Crystal, Symmetry, System, Theory, In-P bond length (most elongated bond of this type) under a shear strain of 17.5% [Å], In-P bond length (most elongated bond of this type) under a shear strain of 21% [Å], In-P bond length (most elongated bond of this type) under a shear strain of 24.5% [Å], In-P bond length (most elongated bond of this type) under a shear strain of 28% [Å], In-P bond length (most elongated bond of this type) under a shear strain of 31.5% [Å], In-P bond length (most elongated bond of this type) under a shear strain of 35% [Å]
InP, #216, "ordered alloy formed by replacing 1 out of every 8 P atoms with C, F-43m In8P7C cell, zero net charge, (111)[11-2] shear deformation with all other strains free to relax", r2SCAN meta-GGA, 2.657, 2.675, 2.694, 2.717, 2.745, 2.780